Relaxed structures from a DFT study of interstitial Cu at the As core of the 90° Shockley partial in AlAs (F-43m)

They can include metastable forms and reference structures, such as a clean host or a free molecule. Learned potentials proposed many of the starting structures, and made any amorphous part.

The defect in the dipole's cell (Al288As288Cu, charge +1), relaxed in r2SCAN:
577
Lattice="19.6482 -19.728 0.0167 22.0094 19.728 -0.0284 0 0 16.0645" pbc="T T T"
As 10.972 -10.276 0.02
As 17.951 -10.339 0.005
Al 20.281 -9.491 0.007
As 20.346 -7.023 0.008
As 27.252 -6.971 0.004
Al 22.671 -6.173 0.01
Al 29.565 -6.174 0.013
Al 8.629 -6.131 0.014
As 8.553 -3.662 0.017
As 22.806 -3.712 0.014
As 29.648 -3.719 0.011
Al 3.851 -2.874 0.01
Al 18.229 -2.904 0.008
Al 25.133 -2.862 0.018
Al 31.953 -2.938 0.02
As 18.568 -0.455 0.005
As 25.398 -0.407 0.026
Al 1.146 0.4 0.015
Al 20.9 0.402 0.016
Al 27.721 0.441 0.04
As 21.168 2.854 0.01
As 28.1 2.888 0.026
Al 16.664 3.734 0.003
Al 23.5 3.698 0.02
Al 30.459 3.71 0.045
As 16.732 6.171 0.002
As 23.62 6.157 0.01
As 30.579 6.172 0.015
Al 19.041 6.974 0.002
Al 25.947 6.989 0.016
Al 32.929 6.963 0.013
As 12.148 9.448 -0.011
As 19.072 9.422 0.003
As 25.998 9.453 0.003
Al 14.469 10.182 -0.006
Al 21.378 10.247 0.001
Al 28.323 10.282 0.004
As 14.474 12.608 -0.003
As 21.357 12.701 -0.004
As 28.317 12.751 -0.01
Al 23.658 13.542 -0.011
As 23.562 15.999 -0.022
Al 18.992 16.651 -0.02
As 3.486 -0.425 0.083
Al 8.001 0.436 0.06
As 35.174 2.767 0.063
Al 16.771 13.386 0.053
As 36.385 -3.921 0.154
Al 14.063 0.625 0.17
Al 34.451 0.39 0.302
Al 11.519 0.648 1.531
As 12.267 -3.616 1.869
Al 31.131 0.409 1.946
Al 39.219 0.372 1.904
As 10.941 2.982 1.938
As 21.944 19.274 1.92
As 16.905 -16.907 1.983
Al 19.237 -16.058 1.994
As 19.139 -13.597 2.008
As 26.052 -13.51 1.994
Al 14.444 -12.799 2.019
Al 21.456 -12.754 2.012
As 14.472 -10.313 2.009
As 21.449 -10.294 2.012
As 28.332 -10.246 2
Al 16.808 -9.483 2.014
Al 30.644 -9.483 2.012
Al 9.817 -9.415 2.036
Al 23.758 -9.44 2.015
As 30.649 -7.052 2.018
As 16.869 -7.009 2.018
As 23.815 -6.985 2.016
As 9.847 -6.919 2.021
Al 32.969 -6.354 2.013
Al 19.211 -6.188 2.018
Al 12.2 -6.11 1.955
Al 26.128 -6.148 2.015
As 32.953 -3.943 1.997
As 5.068 -3.671 2.024
As 19.349 -3.723 2.027
As 26.249 -3.693 2.019
Al 14.694 -2.873 1.982
Al 21.696 -2.878 2.029
Al 28.567 -2.87 2.021
As 21.989 -0.425 2.044
As 28.823 -0.414 2.043
Al 17.504 0.401 2.015
As 31.665 2.833 2.027
As 4.217 2.869 1.994
As 17.735 2.851 2.01
As 24.636 2.876 2.036
Al 20.052 3.686 2.018
Al 6.468 3.775 1.968
Al 13.217 3.822 2.002
As 20.164 6.141 2.013
As 34.098 6.121 2.033
As 13.278 6.245 2.005
As 27.103 6.164 2.031
Al 8.692 7.048 1.961
Al 15.598 6.979 2.012
Al 22.478 6.98 2.017
Al 29.444 6.978 2.049
As 15.617 9.414 2.014
As 22.529 9.439 2.012
As 29.5 9.46 2.017
Al 17.929 10.193 2.028
Al 24.843 10.281 2.01
As 24.835 12.745 2.002
Al 20.201 13.487 2.015
Al 27.151 13.59 2
As 20.116 15.939 2.024
Al 22.371 16.826 1.976
Al 35.184 -3.075 2.125
Al 7.386 -2.795 2.056
As 15.185 -0.441 2.05
Al 4.679 0.431 2.055
Al 24.339 0.423 2.062
Al 34.068 3.644 2.063
Al 26.992 3.696 2.064
As 17.922 12.627 2.055
As 7.076 -0.339 2.18
As 34.618 -0.674 2.504
As 32.41 -0.651 3.735
As 11.814 -0.425 3.735
Al 11.195 -2.817 3.932
As 20.418 -16.87 4.001
Al 22.722 -16.026 4.019
As 15.672 -13.578 4.017
As 22.619 -13.569 4.019
Al 17.996 -12.755 4.021
Al 24.915 -12.719 4.018
As 10.98 -10.271 4.043
As 17.986 -10.292 4.019
As 24.9 -10.265 4.02
Al 20.309 -9.464 4.022
Al 13.315 -9.436 4.013
Al 27.203 -9.436 4.014
As 20.368 -7.003 4.022
As 27.238 -6.991 4.023
As 13.351 -6.942 3.994
Al 15.711 -6.158 4.022
Al 22.69 -6.157 4.025
Al 29.548 -6.202 4.027
Al 8.694 -6.03 4.033
As 29.598 -3.758 4.036
As 15.812 -3.681 4.031
As 22.833 -3.702 4.028
As 8.729 -3.508 4.037
Al 31.91 -3.062 3.996
Al 3.829 -2.869 4.017
Al 18.201 -2.888 4.03
Al 25.162 -2.852 4.041
As 38.293 -0.466 3.971
As 3.465 -0.416 4.004
Al 1.108 0.404 3.958
Al 14.084 0.419 4.049
As 14.307 2.875 3.98
As 21.164 2.857 4.031
As 35.438 2.862 4.009
As 7.541 3.02 4.003
Al 16.615 3.685 4.012
Al 23.498 3.703 4.039
Al 37.765 3.691 3.983
Al 9.82 3.832 3.976
As 16.713 6.133 4.016
As 23.624 6.166 4.026
As 9.84 6.264 3.963
Al 19.026 6.944 4.025
Al 12.14 7.045 4.008
Al 25.951 7.007 4.029
Al 32.949 6.971 4.041
As 19.071 9.39 4.033
As 12.149 9.474 4.012
As 26.017 9.477 4.017
Al 14.47 10.214 4.022
Al 21.371 10.24 4.022
Al 28.346 10.322 4.017
As 14.465 12.647 4.026
As 21.356 12.696 4.022
As 28.372 12.808 4.004
Al 16.759 13.447 4.047
Al 23.65 13.551 4.003
As 23.545 16.012 3.989
Al 18.935 16.796 4.003
As 36.35 -3.838 4.103
As 18.518 -0.437 4.069
As 25.496 -0.409 4.053
Al 20.871 0.405 4.053
Al 36.017 0.45 4.108
As 28.172 2.843 4.063
Al 30.565 3.602 4.083
As 30.621 6.099 4.052
Al 27.882 0.372 4.162
Al 8.054 0.632 4.277
Al 10.37 0.652 5.376
As 10.957 2.974 5.941
As 16.953 -16.866 6.019
Al 19.272 -16.034 6.023
As 19.165 -13.574 6.03
As 26.052 -13.506 6.042
Al 14.492 -12.753 6.028
Al 21.476 -12.741 6.032
As 14.491 -10.279 6.019
As 21.459 -10.281 6.031
As 28.343 -10.243 6.022
Al 16.828 -9.464 6.026
Al 30.653 -9.458 6.036
Al 9.819 -9.415 6.047
Al 23.766 -9.434 6.027
As 16.882 -6.998 6.021
As 23.82 -6.979 6.033
As 30.666 -7.021 6.041
As 9.849 -6.92 6.04
Al 32.978 -6.27 6.047
Al 19.224 -6.181 6.029
Al 12.2 -6.105 6.022
Al 26.134 -6.146 6.033
As 32.975 -3.831 6.049
As 5.042 -3.695 6.016
As 19.361 -3.721 6.027
As 26.269 -3.697 6.041
As 12.261 -3.608 6.021
Al 21.709 -2.878 6.035
Al 7.348 -2.816 6.027
Al 28.573 -2.806 6.045
As 29.207 -0.456 6.044
As 22.017 -0.429 6.039
Al 32.637 0.341 6.044
Al 24.358 0.417 6.041
Al 39.414 0.417 5.971
As 31.917 2.747 6.043
As 17.71 2.847 6.029
As 4.203 2.877 6.023
As 24.647 2.875 6.037
Al 20.035 3.678 6.035
Al 27.004 3.703 6.041
Al 34.242 3.66 6.037
Al 6.465 3.777 6.034
Al 13.232 3.77 5.971
As 20.157 6.133 6.036
As 34.173 6.135 6.028
As 13.276 6.208 6.004
As 27.105 6.171 6.032
Al 8.699 7.045 5.985
Al 15.59 6.973 6.019
Al 22.471 6.976 6.03
Al 29.449 6.977 6.032
As 15.617 9.411 6.025
As 22.525 9.433 6.027
As 29.503 9.461 6.021
Al 17.925 10.211 6.034
Al 24.836 10.277 6.019
As 17.916 12.654 6.042
As 24.825 12.739 6.008
Al 20.195 13.525 6.02
Al 27.138 13.575 6.003
As 20.103 15.986 6.008
Al 22.38 16.841 6
As 22.097 19.303 5.986
Al 14.67 -2.853 6.063
Al 35.214 -2.925 6.067
As 35.012 -0.452 6.056
As 6.808 -0.408 6.12
Al 4.511 0.422 6.057
Al 17.384 0.404 6.079
As 14.991 -0.392 6.16
As 10.358 -0.392 7.692
Al 10.878 -2.82 7.945
Al 27.894 0.369 7.933
Al 9.852 3.811 7.948
As 20.426 -16.863 8.041
Al 22.72 -16.019 8.048
As 15.679 -13.562 8.041
As 22.623 -13.56 8.045
Al 18.006 -12.744 8.041
Al 24.908 -12.685 8.039
As 17.987 -10.282 8.04
As 24.899 -10.24 8.039
Al 13.322 -9.468 8.034
Al 20.312 -9.457 8.041
Al 27.206 -9.428 8.031
As 13.377 -6.987 8.012
As 20.366 -6.996 8.042
As 27.243 -6.984 8.043
Al 15.729 -6.186 8.035
Al 22.691 -6.157 8.043
Al 8.629 -6.125 8.046
As 36.36 -3.815 8.038
As 8.551 -3.657 8.046
As 15.862 -3.721 8.032
As 22.831 -3.7 8.047
Al 3.857 -2.867 8.038
Al 18.23 -2.902 8.039
Al 25.164 -2.852 8.04
As 18.564 -0.454 8.033
As 25.501 -0.407 8.034
As 38.361 -0.446 7.994
Al 1.187 0.42 8.04
Al 20.895 0.402 8.035
Al 36.083 0.46 7.963
As 28.182 2.841 8.021
As 7.615 2.897 8.018
As 21.164 2.853 8.038
As 14.332 3.025 8.023
Al 30.581 3.588 8.005
Al 16.659 3.739 8.036
Al 23.495 3.699 8.033
Al 37.802 3.712 8.017
As 30.625 6.088 8.015
As 9.841 6.245 7.991
As 16.728 6.178 8.034
As 23.617 6.158 8.034
Al 32.957 6.943 8.026
Al 12.145 7.024 8.013
Al 19.037 6.978 8.041
Al 25.941 6.996 8.03
As 19.072 9.426 8.046
As 12.151 9.46 8.023
As 25.998 9.459 8.026
Al 14.471 10.215 8.03
Al 21.375 10.258 8.031
Al 28.322 10.29 8.021
As 14.469 12.65 8.036
As 21.359 12.714 8.023
As 28.318 12.758 8.015
Al 16.761 13.466 8.035
Al 23.66 13.554 8.018
As 23.568 16.011 8.002
Al 18.956 16.814 8.016
As 10.982 -10.29 8.054
Al 29.552 -6.197 8.054
As 29.605 -3.753 8.056
Al 31.919 -3.066 8.104
As 3.515 -0.417 8.105
Al 7.993 0.439 8.082
As 35.478 2.86 8.057
Al 14.058 0.627 8.204
As 32.424 -0.656 8.358
As 34.655 -0.666 9.559
Al 11.513 0.651 9.563
As 12.265 -3.616 9.903
As 16.966 -16.888 10.04
As 26.055 -13.508 10.032
As 28.337 -10.242 10.038
Al 12.199 -6.11 9.99
Al 35.201 -3.059 10.03
Al 14.692 -2.873 10.015
Al 17.501 0.401 10.043
Al 24.341 0.423 10.025
Al 39.44 0.403 9.994
As 4.217 2.871 10.037
As 17.734 2.852 10.039
As 24.639 2.876 10.036
As 10.94 2.986 9.971
Al 34.115 3.574 10.011
Al 20.05 3.687 10.046
Al 26.995 3.696 10.013
Al 6.469 3.777 10.006
Al 13.216 3.828 10.035
As 20.164 6.142 10.046
As 34.12 6.067 10.044
As 27.103 6.164 10.029
As 13.28 6.253 10.039
Al 15.599 6.992 10.044
Al 22.478 6.98 10.041
Al 29.444 6.975 10.011
Al 8.696 7.051 9.998
As 15.618 9.431 10.045
As 22.531 9.437 10.035
As 29.5 9.458 10.021
Al 24.843 10.282 10.034
As 24.837 12.746 10.027
Al 20.199 13.52 10.028
Al 27.152 13.592 10.028
As 20.117 15.973 10.009
Al 22.391 16.83 10.008
As 22.102 19.285 10
Al 19.278 -16.032 10.058
As 19.159 -13.577 10.053
Al 14.457 -12.81 10.054
Al 21.472 -12.741 10.055
As 14.473 -10.322 10.051
As 21.457 -10.283 10.05
Al 16.81 -9.486 10.052
Al 30.65 -9.477 10.051
Al 9.818 -9.419 10.057
Al 23.766 -9.434 10.053
As 16.869 -7.011 10.055
As 23.821 -6.979 10.054
As 30.656 -7.045 10.062
As 9.847 -6.922 10.051
Al 32.977 -6.349 10.084
Al 19.211 -6.188 10.052
Al 26.135 -6.145 10.054
As 32.971 -3.935 10.106
As 5.071 -3.67 10.053
As 19.349 -3.724 10.057
As 26.26 -3.69 10.06
Al 21.697 -2.879 10.051
Al 28.582 -2.874 10.076
Al 7.387 -2.793 10.088
As 15.183 -0.441 10.082
As 21.991 -0.426 10.052
As 28.848 -0.417 10.058
Al 4.695 0.435 10.088
As 31.695 2.808 10.072
Al 17.921 10.24 10.05
As 17.905 12.691 10.054
As 7.087 -0.336 10.211
Al 31.165 0.384 10.169
Al 34.376 0.413 11.712
As 11.812 -0.423 11.767
As 38.27 -0.495 11.89
Al 13.309 -9.45 12.05
As 13.348 -6.953 12.029
Al 11.193 -2.816 11.965
Al 1.192 0.405 12.027
Al 27.729 0.444 12.048
As 14.31 2.876 12.011
As 28.11 2.888 12.049
As 7.545 3.021 12.04
Al 37.741 3.544 12.017
Al 16.618 3.685 12.042
Al 23.502 3.702 12.047
Al 30.472 3.706 12.044
Al 9.823 3.834 12.011
As 16.717 6.134 12.043
As 23.627 6.163 12.048
As 30.582 6.167 12.041
As 9.845 6.267 11.998
Al 32.934 6.949 12.042
Al 12.144 7.05 12.044
Al 25.955 7.002 12.04
As 12.157 9.48 12.048
As 26.018 9.472 12.039
Al 21.373 10.236 12.042
Al 28.346 10.317 12.031
As 21.358 12.688 12.027
As 28.371 12.804 12.029
Al 23.654 13.539 12.032
As 23.556 15.996 12.018
Al 18.978 16.814 12.008
As 20.429 -16.876 12.065
Al 22.729 -16.023 12.069
As 15.605 -13.695 12.064
As 22.624 -13.567 12.062
Al 17.946 -12.814 12.057
Al 24.92 -12.713 12.056
As 10.977 -10.288 12.063
As 17.957 -10.34 12.056
As 24.908 -10.258 12.057
Al 20.286 -9.49 12.056
Al 27.212 -9.423 12.051
As 20.353 -7.024 12.056
As 27.256 -6.973 12.063
Al 15.706 -6.165 12.058
Al 22.675 -6.169 12.057
Al 29.57 -6.18 12.073
Al 8.692 -6.032 12.063
As 36.356 -3.755 12.08
As 15.809 -3.687 12.063
As 22.815 -3.711 12.059
As 29.662 -3.724 12.091
As 8.727 -3.509 12.07
Al 31.982 -2.983 12.109
Al 3.839 -2.878 12.054
Al 18.198 -2.892 12.059
Al 25.14 -2.861 12.059
As 3.524 -0.421 12.06
As 18.52 -0.44 12.095
As 25.409 -0.407 12.053
Al 14.084 0.42 12.081
Al 20.874 0.403 12.068
As 35.246 2.748 12.123
As 21.169 2.854 12.054
Al 19.025 6.958 12.052
As 19.065 9.411 12.051
Al 14.48 10.216 12.063
As 14.486 12.648 12.077
Al 16.758 13.508 12.059
As 32.205 -0.51 12.206
Al 8.052 0.63 12.316
Cu 36.477 0.715 12.86
Al 10.369 0.649 13.412
Al 39.406 0.278 13.9
As 38.886 2.733 14.05
As 10.96 2.971 13.974
Al 13.236 3.767 14.003
As 13.279 6.204 14.036
Al 8.706 7.056 14.019
As 29.493 9.479 14.049
As 24.825 12.727 14.042
Al 20.206 13.482 14.036
Al 27.14 13.563 14.037
As 20.12 15.925 14.006
Al 22.388 16.811 14.028
As 22.114 19.271 14.011
Al 19.215 -16.082 14.062
As 19.122 -13.62 14.066
As 26.06 -13.501 14.076
Al 14.426 -12.831 14.068
Al 21.444 -12.767 14.065
As 14.464 -10.339 14.051
As 21.439 -10.304 14.064
As 28.358 -10.228 14.056
Al 16.799 -9.503 14.06
Al 9.817 -9.418 14.07
Al 23.75 -9.445 14.059
Al 30.67 -9.437 14.07
As 16.867 -7.028 14.053
As 23.808 -6.988 14.065
As 30.705 -6.99 14.079
As 9.847 -6.923 14.068
Al 19.207 -6.199 14.061
Al 33.023 -6.228 14.092
Al 12.198 -6.105 14.053
Al 26.122 -6.15 14.066
As 33.103 -3.767 14.115
As 5.043 -3.706 14.055
As 19.347 -3.735 14.058
As 26.239 -3.693 14.071
As 12.261 -3.608 14.053
Al 14.671 -2.853 14.094
Al 21.691 -2.887 14.065
Al 28.551 -2.865 14.08
Al 7.348 -2.823 14.064
As 21.991 -0.435 14.068
As 28.78 -0.406 14.075
Al 4.527 0.42 14.118
Al 17.393 0.402 14.109
Al 24.317 0.43 14.068
Al 31.076 0.451 14.107
As 17.718 2.847 14.058
As 4.215 2.876 14.065
As 24.625 2.88 14.065
As 31.581 2.868 14.078
Al 33.974 3.603 14.131
Al 20.045 3.677 14.062
Al 26.968 3.72 14.067
Al 6.474 3.78 14.071
As 20.162 6.134 14.059
As 34.081 6.086 14.06
As 27.093 6.182 14.061
Al 15.596 6.962 14.05
Al 22.479 6.971 14.059
Al 29.428 7.006 14.059
As 15.625 9.395 14.057
As 22.526 9.43 14.054
Al 17.921 10.225 14.057
Al 24.841 10.266 14.051
As 17.904 12.676 14.063
Al 35.414 -2.993 14.212
As 6.818 -0.413 14.17
As 14.997 -0.393 14.19
As 35.954 -0.608 14.755
As 10.364 -0.394 15.728
As 38.227 -0.657 15.851
As 13.375 -6.991 16.039
Al 10.879 -2.822 15.978
As 32.182 -0.473 16.016
Al 37.622 3.534 16.045
Al 9.856 3.808 15.98
As 9.84 6.241 16.022
Al 12.144 7.015 16.043
As 20.412 -16.88 16.063
Al 22.709 -16.024 16.074
As 15.59 -13.695 16.071
As 22.615 -13.567 16.071
Al 17.931 -12.818 16.071
Al 24.903 -12.686 16.067
As 24.899 -10.24 16.067
Al 13.315 -9.472 16.06
Al 27.208 -9.419 16.059
Al 15.726 -6.19 16.064
As 15.861 -3.723 16.062
As 7.621 2.894 16.052
As 14.336 3.022 16.054
